DFT results

AsCl4Cs (P2_1) by HSE06 → theoretical band gap 3.83 eV
CuOSeTb (P4/nmm) by HSE06 (remark: 4f levels left out) → theoretical band gap 2.42 eV
Cl3RhTe6 (R-3c) by HSE06+D3 → theoretical band gap 1.65 eV
aluminum monoselenide (AlSe) (P-6m2) by r2SCAN+rVV10 → theoretical band gap 1.52 eV
ScSe3Y (Pnma) by HSE06 → theoretical band gap 2.12 eV
Ba2O4Ta (I4/mmm) by r²SCAN → theoretical band gap 0.00 eV
AcSe3Si (P2_1/c) by HSE06 → theoretical band gap 3.22 eV
Ag2BaGeS4 (I222), spin-unpolarized by r²SCAN → theoretical band gap 1.07 eV [experiment: Ag2BaGeS4 (tetragonal, I-42m): band gap = 2.12 eV]
Bi3In3Zr10 (P-62m) by r2SCAN+rVV10 → theoretical band gap 0.00 eV
In2Se4Sn (C2/m) by HSE06 → theoretical band gap 0.14 eV
AlGeSe (R-3m) by HSE06 → theoretical band gap 1.40 eV
LiAgGa2S4 (I-4) by HSE06 → theoretical band gap 3.20 eV
Rb2BaO2 (Pbcn) by PBE0 → theoretical band gap 3.29 eV
Ba3Ca2N6Si2 (C2/c) by HSE06 → theoretical band gap 2.63 eV
C4HfTi3 (Cmmm) by r²SCAN → theoretical band gap 0.00 eV
Ge3Te4 (P1) by HSE06 → theoretical band gap 0.00 eV